r2SCAN on r2SCAN+rVV10 geometries run on 2H-MoS2 (P63/mmc) with V on 12.5% of the Mo sites (2.3×10²¹ cm⁻³), bulk layered crystal, periodic array of neutral dopants, at the undoped r2SCAN+rVV10 lattice, no spin-orbit coupling (remark: not checked against measurements) finished: mean energy of the V d level in the valence band (above the valence band edge) = -0.920 eV, bottom of the V d level in the valence band (above the valence band edge) = -1.25 eV, top of the V d level in the valence band (above the valence band edge) = -0.490 eV, filling of the V d level in the valence band = 83 %, share on V of the V d level in the valence band = 29 %